According to r2SCAN+rVV10, initially bare Rh(111), after adsorbing 12.1 O per nm² (0.75 nm² cell) (remark: a rebuilt layer, which a real surface needn't reach; from a provisional projection; r2SCAN+rVV10's magnetism here may be an artefact) has a mean ICOHP of the intact back bonds to Rh before the modification (surface Rh bonded to 2 O of the added atoms) of -1.27 eV and a mean ICOHP of the intact back bonds to Rh after the modification (surface Rh bonded to 2 O of the added atoms) of -1.06 eV.